Simulation summary

| formula | space group | case | method | remark | result |
|---|---|---|---|---|---|
| tetragonal YSc2InN4 | I-4m2, tetragonal | under biaxial strain of +2% in the (001) plane, other dimensions fixed | DFT-PBE | doubtful | direction-averaged optical dielectric constant 10.69; direction-averaged n(0) 3.269 |
| Y2Si3O9 | P63/mcm | on the lattice of La2Si3O9 | DFT (LDA) | - | electron effective mass 0.58 m_e |
| ScMn5Sn2C2 | I4/mmm | +1.5% biaxial strain in the (110) plane, other dimensions held | DFT-PBE | - | ⟨dNN⟩ 2.245 angstrom; d_min(Mn–first shell) 2.038 angstrom; distance from manganese to the furthest atom in its first coordination sphere 2.082 angstrom |
| tetragonal WCu | P4/nmm, tetragonal | - | SCAN | doubtful: it includes the strain energy of another functional's geometry | formation energy 0.4 eV atom⁻¹ |
| orthorhombic FeCoNi | Imm2, orthorhombic | - | DFT-PBE | - | electronic density of states near the Fermi level (within about 0.2 eV) 1.133 states/eV per atom; avg. Fermi velocity vF 2.449 10⁵ m/s; spin polarisation in the vicinity of the Fermi level -72.42 %; largest atomic spin magnetic moment 2.582 μB |
| trigonal Ge7C | P3m1, trigonal | - | DFT-PBEsol | doubtful | electronic density of states near the Fermi level (within about 0.2 eV) 0.084 states/eV per atom |
| rhombohedral PtNi3Pb4 | R3m, rhombohedral | - | MACE-MPA-0 (machine-learned potential) | without LO-TO splitting | ω_max(Γ) 148 cm⁻¹ |
| TiTaC | Imma | +1.5% biaxial strain in the (001) plane | DFT-PBEsol | - | E_strain 0.677 meV/atom; mean in-plane normal stress in the tension-positive convention 0.586 GPa |
| tetragonal GaAlSb2 | P-4m2, tetragonal | - | DFT (LDA) | - | average volume per atom 28 Å³ per atom |
| Pb2HfNbO6 | P4/mmm | - | DFT (r2SCAN) | - | electronic density of states near the Fermi level (within about 0.2 eV) 0.381 states/eV per atom |
| monoclinic lutetium niobate | P2_1, monoclinic | - | MACE-MPA-0 (machine-learned potential) | - | K0 179 GPa |
| orthorhombic Al4P2AsSb | Pmm2, orthorhombic | uniaxially strained by -1% along [010] | DFT-PBEsol | - | a-axis length 4.026 angstrom; length of lattice vector b 7.980 angstrom; unit cell dimension c 5.711 angstrom; ρ 3.317 g/cm^3; ⟨dNN⟩ 2.429 angstrom; d_min(Al–first shell) 2.398 angstrom |
| rhombohedral CaZrSb2 | R-3m, rhombohedral | - | BLYP | - | K0 50 GPa |
| monoclinic Y3Al5N8 | Cm, monoclinic | - | DFT-PBE | - | harmonic mean of the directional hole effective masses 1.908 m_e |
| monoclinic Ta3Ag | P2/m, monoclinic | - | DFT (r2SCAN) | - | formation energy 0.3 eV atom⁻¹ |
| orthorhombic AlB3N4 | Pmm2, orthorhombic | under 4.5 GPa pressure | B3LYP | - | calculated band gap 4.2 eV |